Simulation summary

BSE on r2SCAN predicts that Au2AlBS4 in I-4 has a B K-edge linear dichroism of 3.71 Mb.
BSE on r2SCAN predicts that CuHg2BSe4 in I-42m has a B K-edge linear dichroism of 5.74 Mb.
BSE on r2SCAN predicts that Au2GaBS4 in I-4 has a B K-edge linear dichroism of 0.97 Mb.